Simulation summary

cubic Si₃As₄ in #215 / revPBE+D3(BJ) / mean atomic volume: 20.5 Å^3/atom